Computed values

| crystal | symmetry | case | theory | remark | result |
|---|---|---|---|---|---|
| Ti | P6_3/mmc | vacancy-mediated migration of Na, substitutional on the Ti site, paired with V_Ti | PBEsol on r²SCAN geometries | the same calculation in r2SCAN missed its lab check on differences between solutes; a structure wasn't relaxed in its final electronic state | Q with thermal equilibrium vacancies 2.53 eV; diffusion activation energy at constant vacancy concentration 0.32 eV |
| amorphous Ga-Zn oxide (Ga:Zn = 1:2) | - | O atom (bonded to 1 Ga and 3 Zn; 3.63 Å from the defect) at interstitial H (charge -1; as a hydroxyl; nearest metals Ga at 2.4 Å, Zn at 2.5 Å, Zn at 2.5 Å, Zn at 2.7 Å and Zn at 2.7 Å) | r²SCAN | such values missed their lab check; a learned potential made the glass; metals trap two of the electrons, and in HSE06 such forms are almost never as stable as charge +1; includes a lasting rearrangement of the glass | NQCC C_Q for ¹⁷O 3.41 MHz; η_Q 0.47 |
| gas-phase ion-pair formation e⁻ + Hdmamp → (CH3)2NCH2C(CH3)2⁺ (rearranged) + OH⁻ + e⁻ | - | parent molecule: 1-dimethylamino-2-methyl-2-propanol | CCSD(T)//ωB97X-D3(BJ) | not checked against measurements | thermochemical threshold at 0 K 7.71 eV |
| C54 TiSi2(001)/Ru(0001) coincidence interface with W at a substitutional Si site | - | substituting on the most compressed Si site, one solute atom per 0.79 nm², matched at 1:3 surface cells, rotated by 29.9°, Ru strained by 2% and 1.4%, with a the shortest axis and c the longest | r²SCAN | not checked against measurements; an idealized interface, with no sites tried inside the Ru | segregation energy relative to a substitutional site in bulk TiSi2 (negative = favorable segregation) -0.68 eV |
| reaction MoBr4* + Si* -> MoBr3* + SiBr* on silicon-terminated Mo3Si(110) precovered with 17.7 Si/nm² | - | A = 1.35 nm² | harmonic transition-state theory on optB88-vdW//rev-vdW-DF2 | the same calculation in rev-vdW-DF2 missed its lab check on clean surfaces' barriers; the surface itself rearranges; the barrier may be too high, as the path starts above the reactants' lowest state; the search may have missed a lower arrangement of the layer; a lower path, on which other bonds change too, may exist; the barrier may be too low, as DFT didn't follow the whole path; DFT didn't follow the whole path | log10 of the forward rate coefficient in s⁻¹ per surface site at 200 °C, for unit coverages of the reactants 1.3; log10 of the forward rate coefficient in s⁻¹ per surface site at 300 °C, for unit coverages of the reactants 3.3; log10 of the forward rate coefficient in s⁻¹ per surface site at 400 °C, for unit coverages of the reactants 4.8 |
| chlorine substituting for oxygen in amorphous indium zinc oxide with In:Zn = 1:3 | - | avg. over sites | HISS | a learned potential made the glass; not checked against measurements; a lower hop is often missed; one hop doesn't show how mobile it is | minimum single-hop activation energy for Cl migration, q = +1 2.02 eV |
| gas-phase dissociation W(CO)4(NMe3)⁻ → W(CO)4⁻ + NMe3 | - | - | ωB97M-V//ωB97X-D3(BJ) | not checked against measurements | 0 K dissociation energy 1.02 eV |
| O3 adsorbed on Ge(110), with one H on each top Ge atom | - | coverage 0.74 per nm², reacted: split into O2 (on Ge) and O (on Ge), 1 O-O bond opened | HSE06-D3//r²SCAN+rVV10 | not checked against measurements; other products may be lower | reactive chemisorption energy, gas-phase reference (negative = exothermic) -4.43 eV |